Calculations on Ag2Co2US6 (C2/m) with r2SCAN meta-GGA yield a silver electric field gradient (Vzz) of -3.27 ×10²¹ V/m², an asymmetry parameter η of the Ag EFG tensor of 0.69, a cobalt electric field gradient (Vzz) of -1.09 ×10²¹ V/m², an asymmetry parameter η of the Co EFG tensor of 0.85, a size of the Co NMR quadrupolar coupling CQ of 11.1 MHz and a highest nuclear quadrupole resonance frequency of cobalt of 2.19 MHz.